r2SCAN meta-GGA gives SrAgScSe2S (Cmcm) an elastic constant (C44) of 21.5 GPa, an elastic constant (C55) of 28.8 GPa and an elastic constant (C66) of 35.1 GPa.